Calculated properties

crystal & system & method & remark & result \\
\hline
interstitially incorporated C close to where the SiO$_2$ film meets the 4H-SiC(1$\bar{1}$00) substrate & in a-SiO$_2$, 5.7 Å from interface 1, bonded to 1 O + 1 Si for q = +2 and 1 O + 2 Si for q = -2 & HSE06 hybrid DFT & one site in one model & net spin moment (charge state -1) 1 μB; length of the C atom's shortest bond, to O (charge state -1) 1.333 Å; intrinsic atomic orbital (IAO) charge of the C atom (charge state -1) -0.50 e; largest Hirshfeld spin of one atom, on C (charge state -1) 0.49 μB \\
O vacancy in the vicinity of the a-Al$_2$O$_3$/a-HfO$_2$ interface & 3.1 Å from interface 2 in a-Al$_2$O$_3$, coordinated by 3 Al & HSE06 hybrid DFT & one site in one model & net spin moment (charge state +1) 1 μB; shortest distance across the vacancy, Al-Al (charge state +1) 3.11 Å; largest Hirshfeld spin of one atom, on Al (charge state +1) 0.33 μB \\